IrGe2 (Pnnm)
functional: HSE12s
calculated band gap Eg: 0.00 eV

Na2Cd2F4BrCl (I4mm)
functional: r2SCAN
lowest zone-center optical phonon frequency (negative if imaginary): 42.14 cm-1
mean high-frequency relative permittivity: 2.470
directionally averaged long-wavelength refractive index: 1.572
double refraction (ne − no): 0.104

SrNiCl6 (R-3m)
functional: r2SCAN
volume: 24.4 Å3/atom

Cd3Zn2STe4 (Imm2)
functional: PBEsol
lowest zone-center optical phonon frequency (negative if imaginary): 29.38 cm-1

Mg2CdHgSe4 (Pm), constrained to the Mg2CdHgTe4 lattice
functional: SevenNet-0 (machine-learned potential)
lowest zone-center optical phonon frequency (negative if imaginary): 32.52 cm-1

SrAuF5 (P-1), constrained to the CaAuF5 lattice
functional: r2SCAN
calculated band gap Eg: 2.41 eV

CaV2O6 (C2/m)
functional: vdW-DF2
volume: 15.0 Å3/atom

Sr4CaTe5 (I4/mmm)
functional: r2SCAN
remark: without LO-TO splitting
highest-frequency Γ mode without LO–TO splitting: 172 cm-1